Calculated properties

[r2SCAN+rVV10] α-cristobalite SiO2(101) with 4.9 single silanols per nm², band of the Si-O stretch of OH bonded to Hf and Si (mixed with the motion of the slab's own bonds; one mode per cell) at the reacting site after the step O-HfCl3* + H2O → O-HfCl2(OH)* + HCl (earlier: HfCl4 binds at O-H and loses Cl as HCl), 1.6 nm² cell (remark: the product may have lower forms): ⟨d⟩ of the stretching bonds = 1.676 Å, Cartesian interatomic force constant along the bond = 18.8 eV/Å², participation of the named motion in the band = 44 %
[LAK on r2SCAN geometries] a-InGaZnO4 at a low density of 4.75 g/cm³, O atom (bonded to 1 In, 1 Ga and 2 Zn; 3.79 Å from the defect) at an O vacancy holding two H (charge +2; as one H on metal and a hydroxyl; the missing O was bonded to 2 In, 1 Ga and 1 Zn; nearest metals Zn at 2.0 Å, Ga at 2.1 Å, In at 2.6 Å, In at 2.7 Å and Ga at 3.3 Å) (remark: such values missed their lab check; a learned potential made the glass): ¹⁷O QCC (C_Q) = -2.54 MHz
[r2SCAN (VASP)] SiC in P6_3mc, substitutional B on the Si site at the (3,1) single Shockley stacking fault on the (0001) plane, 4H structure, stacking in Zhdanov notation toward the Si-polar face, net charge -1, ΔE = E(site) − E(bulk h site on the polar fault's lower-energy side) (remark: not checked against measurements; uncertain by about 0.005 eV from the potential step across the fault): site energy E_site in cubic (ABC) stacking at a distance of 0.9 Å from the central plane of the fault in the anion-face direction = -0.014 eV, site energy at 1.6 Å from the fault center toward the cation face (hexagonal stacking) = -0.053 eV, site energy E_site in cubic (ABC) stacking at a distance of 3.5 Å from the central plane of the fault in the anion-face direction = 0.045 eV, site energy at 4.1 Å from the fault center toward the cation face (hexagonal stacking) = 0.002 eV, site energy E_site in cubic (ABC) stacking at a distance of 13.5 Å from the central plane of the fault in the anion-face direction = 0.048 eV
[transition-state theory on optB88-vdW//r2SCAN+rVV10] bare Ru(0001), pentakis(dimethylamido)tantalum adsorbed on a full inhibitor layer of (dimethylamino)trimethylsilane (bound by SiMe3(NMe2) → SiC5H14N* + ½ H2; 1.9 per nm²), less one molecule per cell,, 1.57 nm² cell (remark: not checked against measurements; with estimated vibrations): Arrhenius activation energy of molecular desorption at 250 °C = 1.44 eV, log10 of the first-order rate constant for molecular desorption in s⁻¹ at 150 °C = 2.4, log10 of the first-order rate constant for molecular desorption in s⁻¹ at 250 °C = 5.7, log10 of the first-order rate constant for molecular desorption in s⁻¹ at 350 °C = 7.9
[one-shot HSE06 on r2SCAN+rVV10 orbitals and geometries] unsupported (-111) nanosheet comprising 5 cationic layers of m-Hf0.5Zr0.5O2 (P21/c), alternating planes of hafnium and zirconium, oxygen atoms added as peroxide, 1 on each face per 44 Å² cell (remark: not checked against measurements; the k-mesh can miss a band edge): depth of the bulk conduction band minimum below the higher of the two surface vacuum levels = 2.71 eV, electron affinity from the bulk CBM at the surface with the lower vacuum level = 2.68 eV
[r²SCAN] a-GaZnO (Ga:Zn = 5:1), O atom (bonded to 1 Ga and 2 Zn; to 2 Ga and 1 Zn without the defect; 2.34 Å from the defect) at interstitial H (charge -1; as a hydroxyl; nearest metals Ga at 2.4 Å, Ga at 2.4 Å, Zn at 2.9 Å, Ga at 2.9 Å and Ga at 3.3 Å) (remark: not checked against measurements; a learned potential made the glass; metals trap two of the electrons, and in HSE06 such forms are almost never as stable as charge +1; without the cell's charged background, about 0.2 eV higher per unit of positive charge; with the core hole its sign may differ): initial-state O 1s core-level binding energy shift relative to the O average in the defect-free film = -0.53 eV, defect-induced initial-state shift in the O 1s binding energy of the same atom = -0.91 eV
[LAK on r2SCAN geometries] amorphous In-Ga-Zn oxide (In:Ga:Zn = 1:3:2), In atom (neighbours O at 2.03, 2.16, 2.28 and 2.40 Å; nearest metal Ga at 3.04 Å; 1.73 Å from the defect) with the most spin in its sphere at an O vacancy holding one H (charge 0; as H on metal; the missing O was bonded to 2 In and 1 Ga; nearest metals In at 1.7 Å, In at 2.0 Å, Ga at 2.2 Å, Zn at 3.4 Å and Zn at 3.5 Å) (remark: not checked against measurements; a learned potential made the glass; the isotropic part lacks core polarization; this form is never the stable one in HSE06): ¹¹⁵In Fermi contact hyperfine coupling = 4722 MHz, smallest-magnitude principal value of the ¹¹⁵In hyperfine tensor = 4624 MHz, ¹¹⁵In hyperfine coupling tensor principal component (intermediate in magnitude) = 4627 MHz, ¹¹⁵In A-tensor principal value (largest by absolute value) = 4915 MHz
[r²SCAN] layered hexagonal (held flat) GaN with Dy on 8.33% of the cation sites, stress-free, one quasi-random Ga44Dy4N48 cell (remark: not checked against measurements): total energy difference with respect to the wurtzite phase = 425.7 meV per formula unit
[r2SCAN+rVV10] TiN(100), initially unterminated, after 2.8 N/nm² were exchanged for 3 Cl each, 0.71 nm² surface cell (remark: a rebuilt layer, which a real surface needn't reach): mean net Bader charge before modification, lifted surface Ti atoms bonded to 4 added Cl atoms = 1.84 e, mean Bader charge of lifted surface Ti bonded to 4 Cl from the added atoms, after modification = 1.79 e
[r²SCAN] non-crystalline In–Ga–Zn oxide with [In]:[Ga]:[Zn] = 1:1:4, O atom (bonded to 1 In and 3 Zn at 2.01 to 2.12 Å), undefected host, quenched structure no. 2 (remark: such values missed their lab check; a learned potential made the glass): ¹⁷O QCC (C_Q) = 2.87 MHz, quadrupole asymmetry parameter η = 0.47
[rev-vdW-DF2//r2SCAN+rVV10] benzene adsorbed on β-Si3N4(0001) with 6.0 F and 6.0 NH per nm², 0.67 intact molecules per nm² (remark: not checked against measurements): E_ads (negative for stable adsorption) = -0.36 eV
[r2SCAN-D4/SMD//B3LYP-D4] neutral hydrolysis of the Si–N bond in SiH(NH2)2-NHSiH3 (a cluster model of H-rich nitride or polysilazane) in aqueous solution, associative mechanism, in pure water, 3 extra water molecules treated explicitly (remark: this method missed its lab check): relative Gibbs energy of the pre-reactive complex (25 °C, separated reactants as zero) = 6.4 kJ mol⁻¹, ΔG‡(TS1) vs. separated reactants (Si–O formation, 25 °C) = 62.4 kJ mol⁻¹, Gibbs free energy at 25 °C of adduct intermediate Int1 referenced to the infinitely separated reactants = -20.2 kJ mol⁻¹, G(TS2) − G(separated reactants) for H transfer at 25 °C = 4.9 kJ mol⁻¹, G(INT2, adduct) − G(separated reactants) at 25 °C = 7.9 kJ mol⁻¹, Int3 adduct free energy vs. free reactants (25 °C) = -2.1 kJ mol⁻¹
[r2SCAN+rVV10] hydrogen-covered silicon (001)-2×1 surface containing nonrebonded SB steps, reaction SiH2(g) + H* → SiH3* (insertion in a surface bond) at a surface Si atom at a step's edge, 4.73 nm² surface cell (remark: not checked against measurements; no saddle was found; the barrier from the intact adsorbed state is unknown): activation energy relative to the initial point of the path = 0.00 eV
[optB88-vdW//rev-vdW-DF2] CH3N(CH2)CH3/Mo(110) (remark: the same calculation in rev-vdW-DF2 missed its lab check): formation energy relative to CH4(g), NH3(g) and H2(g) = 1.42 eV
[DD-PBE0] V_O defect in amorphous In-Ga oxide, In/Ga = 1/2, 180-atom cell, configuration 1 (remark: a learned potential made the glass; not checked against measurements; corrected for the glass's own relaxation): energy separation E_C − E_T for the +2/0 transition between the lowest-energy sites of the two charge states = 0.18 eV
[ωB97M-V//ωB97X-D3(BJ)] removal of a neutral CO fragment from MoCl2(CO)⁺ in vacuum to leave MoCl2⁺ (remark: not checked against measurements): reaction energy for dissociation at 0 K = 1.50 eV
[r2SCAN+rVV10] polar orthorhombic Hf0.5Zr0.5O2 whose cation sites are 3.12% Ga and 3.12% Sc, with 1.56% of the O sites vacant to compensate, stress-free, one Hf15Zr15GaScO63 SQS, homogeneous ferroelectric reversal, oxygen shifting across the cation planes via the Pbcm phase (remark: this method missed its lab check; real films switch at far lower fields): intrinsic coercive field from max. dE/dP along the path, forward switching = 15.1 MV/cm, ideal coercive field from the steepest point of the switching energy profile, backward = 15.3 MV/cm
[transition-state theory on optB88-vdW//r2SCAN+rVV10] clean (110) facet of W, reaction Hf(OiPr)4 → Hf(OiPr)3* + OiPr* (Hf(OiPr)4 = tetraisopropoxohafnium) at a full inhibitor layer of bis(dimethylamino)dimethylsilane (bound by SiMe2(NMe2)2 → SiC4H12N* + C2H6N*; 1.3 per nm²), supercell area 1.48 nm², p_gas = 10 Pa (remark: not checked against measurements; from a constrained structure, not a true saddle; the inhibitors move aside, over an unknown barrier; the product can fall back, so it assumes a further step that takes 1 s; with estimated vibrations): log10 of the net rate per site in s⁻¹ at 150 °C, ignoring competing reactions = -22.7, log10 of the net rate per site in s⁻¹ at 250 °C, ignoring competing reactions = -21.8, log10 of the net rate per site in s⁻¹ at 350 °C, ignoring competing reactions = -21.3
[transition-state theory on HSE06-D3(BJ)//r2SCAN+rVV10] a-Al2O3 (7.2 OH/nm²), reaction imidazole → N2C3H3* + H* (by N-H scission), supercell area 1.11 nm², p_gas = 10 Pa (remark: r2SCAN+rVV10 missed its lab check on sticking probabilities; one patch of a glass that a learned potential made; the product can fall back, so it assumes a further step that takes 1 s; the product is barely a minimum; the slab has a lower form; with estimated vibrations): log10 of the net rate per site in s⁻¹ at 150 °C, ignoring competing reactions = -20.3, log10 of the net rate per site in s⁻¹ at 250 °C, ignoring competing reactions = -16.8, log10 of the net rate per site in s⁻¹ at 350 °C, ignoring competing reactions = -15.9, log10 of the net rate per site in s⁻¹ at 450 °C, ignoring competing reactions = -15.7
[r2SCAN + defect scattering theory] Al3Ti in I4/mmm, Cu on Ti's site, D022 structure (remark: not checked against measurements): direction-averaged residual resistivity per atomic percent in the dilute limit = 44.0 μΩ cm per at.%, a-axis residual resistivity per atomic percent in the dilute limit = 39.7 μΩ cm per at.%, c-axis residual resistivity per atomic percent in the dilute limit = 52.4 μΩ cm per at.%
[one-shot HSE06 on r2SCAN+rVV10 orbitals and geometries] polar o-phase (Pca21) HfO2 (111) film with 5 layers of metal ions and vacuum on both sides, polar along c, each face carrying 3 H2O per 45 Å² surface cell (remark: not checked against measurements; includes the effect of the field from its faces' net charge): surface excess energy per unit area relative to the parent crystal and gaseous H2O at 0 K, averaged over both sides = 0.119 J/m², E_form from bulk monoclinic P21/c and free molecular H2O at 0 K = 105.2 meV per cation
[DD-r2SCAN] hexagonal La2O3 in P-3m1, C on La's site, in its lowest form at each charge (remark: not checked against measurements): relaxation volume at charge +1, Fermi level at the top of the valence band = 2.9 Å³, relaxation volume at charge +1, Fermi level at the bottom of the conduction band = 3.4 Å³, sensitivity of the defect formation energy to biaxial tensile strain in the (001) plane, charge state +1, electron chemical potential at the VBM = 207 meV/%, lowest slope of formation energy vs. tensile strain among defect orientations, uniaxial stress along [100], charge +1, Fermi level at the valence band maximum = 40 meV/%, upper limit over orientations of the formation energy vs. tensile strain slope, uniaxial stress along [100], charge +1, Fermi energy at the valence band edge = 40 meV/%
[r²SCAN] substitutional H on an O site in amorphous indium zinc oxide (In/Zn = 1/2), q = +1, H–Zn = 1.74 Å, H–In = 1.95 Å, nearest O at 2.56 Å from H (remark: a learned potential made the glass; this method's wavenumbers just missed their lab check): highest-frequency H vibrational mode (harmonic) = 1390 cm⁻¹, net atomic charge of H from Bader analysis = -0.48 e
[scalar-relativistic LDA] Mg–Mn pair (neutral atoms, isolated), head-on impact, CM-frame energies, lowest electronic state obtained (remark: not checked against measurements): distance of closest approach r_0 at E = 1000 eV = 0.4234 Å, distance of closest approach r_0 at E = 3000 eV = 0.2766 Å